* tetragonal Y₄Ga₂N in I4/mmm: HSE06 cell volume per atom 23.4 Å³/atom
* cubic Ni₆Zn₂C in Fm-3m: MS-PBEl cell volume per atom 10.5 Å³/atom
* tetragonal Pb₄Zr₃O₁₀ in I4/mmm: HISS cell volume per atom 14.7 Å³/atom
* monoclinic Ta₆C₅ in C2/m, -2% biaxial strain in the (001) plane: r2SCAN cell volume per atom 11.7 Å³/atom